Simulation summary

Formula & Symmetry & Functional & Lattice constant a [Å] & Lattice constant c [Å] & Density [g/cm³] & Mean distance to the nearest neighbour [Å] & Shortest distance between two atoms [Å] \\
\hline
hexagonal HfAuAl & #187 & r²SCAN & 4.424 & 3.165 & 12.46 & 2.704 & 2.554 \\